crystal, symmetry, case, functional, calculated largest energy gap near the Fermi level [eV], calculated gap between the highest occupied and lowest unoccupied levels [eV]
lithium metaaluminate (LiAlO2), I41/amd, "neutral vacant oxygen site, 40-atom simulation cell", B1WC, 4.817, 4.817
B5N3P2, R3m, -, evGW0@r²SCAN, 0.883, 0.883